rSCAN gives a neutral Mg vacancy in C15 MgZn2 in Fd-3m (24-atom cell) (remark: doubtful) a density of states N(E) averaged over approximately E_F ± 0.4 eV of 0.268 states/eV per atom. DFT-PBE predicts that Si3C2Ge in P3m1 has a density of states N(E) averaged over approximately E_F ± 0.4 eV of 0.189 states/eV per atom. WC predicts that TaWMoP3 in P3m1 has a density of states N(E) averaged over approximately E_F ± 0.4 eV of 0.413 states/eV per atom. DFT-PBEsol gives Ca4In2N in I41/amd a density of states N(E) averaged over approximately E_F ± 0.4 eV of 0.309 states/eV per atom.